Simulation summary

compound & symmetry & case & method & remark & result \\
\hline
LaFAt2 & R3m, rhombohedral & Te atom occupying an At lattice site (Te_At) (site 1 of 2), 1/14 substitution & r2SCAN+D3(BJ) & - & ΔE_sub 2.15 eV \\
TaCo3 & I4/mmm & (100) surface, 7.2 Å film & r2SCAN & doubtful & work function Φ 4.42 eV \\